Calculated properties

DFT-r2SCAN gives an In atom (bonded to 7 O; to 6 O without the defect; 3.11 Å from the defect) at interstitial H (charge +1; as a hydroxyl; nearest metals Zn at 2.5 Å, In at 2.6 Å, In at 2.6 Å, In at 2.7 Å and Ga at 2.9 Å) in amorphous InGaZnO4 with a low mass density of 5.53 g cm⁻³ (remark: not checked against measurements; a learned potential made the glass; without the cell's charged background, about 0.2 eV higher per unit of positive charge; with the core hole its sign may differ) an In 1s binding energy shift without final-state effects, relative to the In average in the defect-free film of 0.23 eV and a change in the atom's initial-state In 1s binding energy on introducing the defect of 0.04 eV.